Computed values

According to HSEsol, BaIrAlO6 (11-20) (P312) (10.1 Å thin film) has an ionization energy of 6.76 eV.

At the r2SCAN+rVV10 level, an atomically thin sheet of CrSeI (Pmmn) (2L) shows an ionization energy of 5.76 eV.